- TaNbPt₂Zn₈ in C2/m: rev-vdW-DF2 (remark: doubtful: it includes the strain energy of another functional's geometry) heat of formation -0.09 eV per atom